[r²SCAN] AuZnGa (10-10) in P-62m, thickness t = 18.8 Å: surface formation energy = 0.92 J/m^2
[LDA] ordered NiGe0.5Si0.5 (001) in P2_1/m, thickness t = 17.3 Å (remark: doubtful: it includes the strain energy of another functional's geometry): surface formation energy = 1.74 J/m^2
[PBEsol] Fe3Ni2 (0001) in R-3m, thickness t = 8.1 Å: surface formation energy = 2.60 J/m^2
[LDA] SnSi2 (110) in I4_1/amd, thickness t = 8.7 Å: surface formation energy = 1.16 J/m^2